Simulation summary

MgTaN2 (space group No. 141); MACE-MPA-0 (machine-learned potential); volume: 10.3 Å³ per atom
ordered GaP0.75As0.25 (space group No. 156), +0.5% (11-20) biaxial strain; r²SCAN; lattice constant a: 3.892 Å; lattice constant c: 12.86 Å; density: 4.413 g/cm³; mean distance to the nearest neighbour: 2.380 Å; shortest distance from P to its first shell of neighbours: 2.374 Å; longest distance from P to its first shell of neighbours: 2.382 Å
K2TlTaSe4 (space group No. 121), with the lattice vectors of Rb2TlTaSe4; GGA-PBEsol; lowest optical phonon at the zone centre (negative if imaginary): 34.49 cm⁻¹; mean electronic relative permittivity: 5.200; long-wavelength refractive index (mean over directions): 2.280; birefringence (extraordinary less ordinary index): 0.420
ordered Hf1.5Ti0.5CN (space group No. 25), with the lattice vectors of Hf3ZrC2N2; GGA-PBEsol; computed band gap: 0.00 eV
VTl2F4 (space group No. 139), +2.4% (001) biaxial strain; PBEsol+SOC; density of states within about 0.2 eV of the Fermi level: 0.421 states/eV per atom; largest spin moment on one atom: 2.524 μB; largest orbital moment on one atom, in size: 0.044 μB
Cu4PtAl5 (space group P4/mmm); r2SCAN-L; density of states within about 0.2 eV of the Fermi level: 0.241 states/eV per atom
Ag2HfBr2Cl4 (space group No. 12); HSE06+D3; volume: 27.7 Å³ per atom
PdAl2 (space group No. 225); HSE12; lowest optical phonon at the zone centre (negative if imaginary): 237.9 cm⁻¹
Mg2Zn3Al (space group R-3m), -0.8% biaxial strain in the (0001) plane; GGA-PBEsol (remark: without LO-TO splitting); highest zone-center phonon: 346 cm⁻¹
SrAg5Cd (space group No. 119), with the lattice vectors of SrAg5In; GGA-PBEsol; resistivity from phonons at 300 K (in the basal plane): 9.858 μΩ cm; resistivity from phonons at 300 K (along c): 13.47 μΩ cm; electron-phonon coupling constant λ: 0.283; electrons' mean free path at 300 K: 15.35 nm
Y2Si2Se7 (space group No. 12); GGA-PBEsol; volume: 27.3 Å³ per atom
CaMg2Sb2 (space group No. 164), [11-20] axis strained uniaxially by +0.5%; r²SCAN; energy relative to the unstrained cell: 0.156 meV/atom; uniaxial stress, positive in tension: 0.366 GPa
In2GaBP3Sb (space group No. 38); r2SCAN+SOC; formation energy: -0.15 eV per atom
TiHfCAs (space group No. 186); HSE12+SOC; volume: 14.4 Å³ per atom
AgCu2Sn (space group No. 38); r²SCAN; lattice constant a: 4.384 Å; lattice constant b: 5.717 Å; lattice constant c: 10.06 Å; density: 9.312 g/cm³; mean distance to the nearest neighbour: 2.693 Å
Hf2PtSeS3Te2 (space group No. 8); r2SCAN+D3(BJ); density: 7.492 g/cm³; mean distance to the nearest neighbour: 2.552 Å; lattice constant a: 18.66 Å; lattice constant b: 3.737 Å; lattice constant c: 6.257 Å; β of the conventional cell: 93.23 °